Computed values

gaseous Mo(CO)3(CNMe), name: tricarbonyl(methyl isocyanide)molybdenum by B2GP-PLYP-D3(BJ)//ωB97X-D3(BJ) (remark: not checked against measurements) -> adiabatic ionization energy 7.41 eV, vertical electron affinity 0.91 eV, adiabatic electron affinity 1.21 eV, anion vertical detachment energy 1.79 eV